When single Sc atom on freestanding monolayer h-BN with one N vacancy is calculated with HSE06+rVV10 on r2SCAN+rVV10 geometries (remark: not checked against measurements; a trap on the path costs more to leave), the through-layer migration barrier for an atom landing on the upper face, relative to its landing site is 2.90 eV and the through-layer migration barrier for an atom landing on the lower face, relative to its landing site is 2.90 eV.
We ran r2SCAN+rVV10 on one lithium atom on free-standing graphene with a six-atom hole (one ring) whose 6 rim atoms are replaced by oxygen (remark: not checked against measurements; the atom falls into the opening, which then holds it; leaving the opening costs more) and found that its penetration barrier through the sheet from the landing site is 0.00 eV.
We ran HSE06+rVV10 on r2SCAN+rVV10 geometries on h-BN monolayer, free-standing, with a 21.8° tilt grain boundary of 5- and 7-membered rings with like-atom B-B bonds, and one Hf atom (remark: not checked against measurements; an electronic state is unsure; from below, a trap on the path costs more to leave) and found that its through-layer migration barrier for an atom landing on the upper face, relative to its landing site is 2.73 eV and its through-layer migration barrier for an atom landing on the lower face, relative to its landing site is 2.60 eV.
When single Li atom on suspended 1H-MoS2 monolayer with a 21.8° 5-7 tilt grain boundary having S-S bonds is calculated with HSE06+rVV10 on r2SCAN+rVV10 geometries (remark: not checked against measurements), the penetration barrier through the sheet from the landing site is 1.18 eV.
When single Sn atom on free-standing monolayer 1H-WSe2 with a V_WSe3 vacancy complex (one W and three neighbouring Se, cut from the upper face) is calculated with HSE06+rVV10 on r2SCAN+rVV10 geometries (remark: not checked against measurements; assumes that the spin changes freely; leaving the opening costs more), the through-layer migration barrier for an atom landing on the upper face, relative to its landing site is 0.45 eV and the through-layer migration barrier for an atom landing on the lower face, relative to its landing site is 0.60 eV.
When Pt single atom + V_Se(top) in free-standing 1T-PtSe2 monolayer is calculated with r2SCAN+rVV10 (remark: not checked against measurements), the through-layer migration barrier for an atom landing on the upper face, relative to its landing site is 2.93 eV and the through-layer migration barrier for an atom landing on the lower face, relative to its landing site is 0.70 eV.
We ran RPBE on r2SCAN+rVV10 geometries on Sn adatom on free-standing O-doped 1H-WS2 monolayer (one upper-face S replaced by O) (remark: not checked against measurements; assumes that the spin changes freely) and found that its through-layer migration barrier for an atom landing on the upper face, relative to its landing site is 6.93 eV and its through-layer migration barrier for an atom landing on the lower face, relative to its landing site is 7.07 eV.
When free-standing monolayer h-BN with a four-atom hole (one N and its three neighbours) whose 6 rim atoms are O-substituted, plus one adsorbed Sn atom is calculated with rev-vdW-DF2 on r2SCAN+rVV10 geometries (remark: not checked against measurements; assumes that the spin changes freely), the penetration barrier through the sheet from the landing site is 1.15 eV.
We ran RPBE on r2SCAN+rVV10 geometries on Cu single atom + V_S(top) in free-standing 1T-HfS2 monolayer (remark: not checked against measurements) and found that its through-layer migration barrier for an atom landing on the upper face, relative to its landing site is 1.88 eV and its through-layer migration barrier for an atom landing on the lower face, relative to its landing site is 0.89 eV.
When a single Mo atom on free-standing graphene with a mono-H-terminated divacancy (4 rim atoms, one H each) is calculated with rev-vdW-DF2 on r2SCAN+rVV10 geometries (remark: not checked against measurements; a trap on the path costs more to leave), the penetration barrier through the sheet from the landing site is 2.22 eV.
We ran HSE06+rVV10 on r2SCAN+rVV10 geometries on Ni single atom + V_S(top) in free-standing 1T-TiS2 monolayer (remark: not checked against measurements) and found that its through-layer migration barrier for an atom landing on the upper face, relative to its landing site is 1.31 eV and its through-layer migration barrier for an atom landing on the lower face, relative to its landing site is 1.71 eV.
When isolated Mn atom on substrate-free 1H-WSe2 single layer with a through-thickness Se divacancy, one Se atom missing from each face at the same lateral site is calculated with rev-vdW-DF2 on r2SCAN+rVV10 geometries (remark: not checked against measurements; assumes that the spin changes freely), the penetration barrier through the sheet from the landing site is 2.09 eV.
When one Re atom on free-standing monolayer 1T-HfS2 with two S vacancies, one in each face and as close as they can be is calculated with rev-vdW-DF2 on r2SCAN+rVV10 geometries (remark: not checked against measurements; leaving the opening costs more), the penetration barrier through the sheet from the landing site is 1.00 eV.
When isolated Co atom on substrate-free 1H-MoTe2 single layer with a through-thickness Te divacancy, one Te atom missing from each face at the same lateral site is calculated with rev-vdW-DF2 on r2SCAN+rVV10 geometries (remark: not checked against measurements; assumes that the spin changes freely; leaving the opening costs more), the penetration barrier through the sheet from the landing site is 0.10 eV.
We ran RPBE on r2SCAN+rVV10 geometries on one chromium atom on an unsupported 1H-MoSe2 monolayer with two neighbouring columns of selenium removed (remark: not checked against measurements; assumes that the spin changes freely; leaving the opening costs more) and found that its penetration barrier through the sheet from the landing site is 0.21 eV and its barrier to cross the sheet from its most stable binding site is 0.32 eV.
We ran r2SCAN+rVV10 on one nickel atom on an unsupported 1H-phase MoS2 monolayer with one sulfur vacancy on the upper side (remark: not checked against measurements) and found that its through-layer migration barrier for an atom landing on the upper face, relative to its landing site is 3.99 eV and its through-layer migration barrier for an atom landing on the lower face, relative to its landing site is 3.07 eV.